Computed values

We ran ωB97X-D3(BJ) on gaseous Al(allyl)2⁻ (singlet, anion of: bis(allyl)aluminium) and found that its zero-point energy is 3.772 eV. When gaseous RhCp(CO)⁺ (doublet, cation of: carbonyl(cyclopentadienyl)rhodium) is calculated with ωB97X-D3(BJ), the zero-point energy is 2.531 eV. We ran ωB97X-D3(BJ) on gaseous SbCl3(NH3)⁻ (doublet, in loosely held pieces, anion of: amminetrichloroantimony) and found that its zero-point energy is 1.058 eV, its lowest harmonic wavenumber is 28 cm-1 and its highest harmonic wavenumber is 3607 cm-1. We ran ωB97X-D3(BJ) on gaseous CoOBr2⁻ (quintet, anion of: dibromooxocobalt) and found that its zero-point energy is 0.107 eV.